Formula; Symmetry; System; Theory; E_form [eV]
digallium tritelluride; Cc; neutral Vac_Te, at the Te-rich extreme; r2SCAN+rVV10; 1.44
ordered MgGe0.5Si0.5N2; Pmn2_1; neutral Vac_N, at the N-rich extreme; r2SCAN meta-GGA; 3.96